Computed values

Mg8Zn2Ga (C2/m) by r²SCAN → average QTAIM charge of Mg 1.33 e, average QTAIM charge of Zn -3.61 e, average QTAIM charge of Ga -3.41 e